Simulation summary

Crystal, Symmetry, Case, Functional, Remark, Result
Au6 Mn2 Pd3, C2/m, -, DFT-r2SCAN, -, V/N 16.3 Å^3/atom
Ca3 Cu2 Mg2 P4, P-3m1, "neutral vacant Cu site, 33-atom cell", TASK, doubtful, net spin magnetic moment per cell 0.250 μB; largest local spin magnetic moment μ_spin 0.034 μB
Y1 Zn9 Zr2, C2/m, "substitutional Na impurity at the Zr site, 1 in 6", DFT-HSE06, -, substitution energy E_sub 1.29 eV
C1 Hf1 Ru3, Pm-3m, "substitutional Ta impurity at the Hf site, 1 in 8", DFT-HSE06, doubtful: it includes the strain energy of another functional's geometry, substitution energy E_sub 1.24 eV
Ag2AlGaSTe3, P1, -, DFT-PBEsol, -, vt (polycrystal) 1.815 km/s; θD from elastic constants 201.6 K
Sc1 Zr8, P6/mmm, -, DFT (LDA), -, theoretical band gap Eg 0.00 eV
Cd1 S1 Se1 Zn1(1 1 0) surface, Pmn2_1, 14.0 Å film, PBEsol+D3(BJ), -, EA 4.42 eV
Ge1 Ni3, P6_3/mmc, "neutral Ge on the Ni site, 24-atom cell, Ni-rich", DFT-r2SCAN, -, energy of formation 1.62 eV
ScHfPtPd, F-43m, "neutral Hf vacancy, 32-atom cell", DFT-PBEsol, -, average DOS within approximately ±0.4 eV of the Fermi level 0.658 states/eV per atom
Al1 Ti7, Fm-3m, -, optB88-vdW, -, average DOS within approximately ±0.4 eV of the Fermi level 1.529 states/eV per atom
WC-type molybdenum monocarbide, -, -, vdW-DF3-opt2, -, average DOS within approximately ±0.4 eV of the Fermi level 0.235 states/eV per atom
Fe3 Ir12 Mo1, P4/mmm, "substitutional Ni impurity at the Ir site (site 4 of 5), 8.33% Ni", DFT-PBEsol, not the ground state, average DOS within approximately ±0.4 eV of the Fermi level 1.113 states/eV per atom; electron spin polarization in an energy window around EF 9.32 %; net spin magnetic moment per cell 9.416 μB; largest local spin magnetic moment μ_spin 2.743 μB